DFT results

With r2SCAN on HSE06 geometries, we obtain for the N interstitial neighboring a substitutional As dopant in diamond cubic elemental silicon (charge +1, spin 1/2, about C1 symmetry, nucleus: Si with 4 Si at 2.33 to 2.36 Å, 3.72 Å from the atom with the most spin, the lower in isotropic coupling's size of 2 such) (remark: this charge is never the stable one; the isotropic part lacks core polarization) a Si-29 contact hyperfine constant of -24.3 MHz and a silicon-29 dipolar hyperfine coupling constant (A∥ − A_iso)/2 of -3.41 MHz.